DFT results

- PtSnTe4 (P2/m, #10): MACE-MPA-0 (machine-learned potential) ΔH_mix relative to PtTe2 (P-3m1) and SnTe2 (P-3m1) 4.292 meV atom⁻¹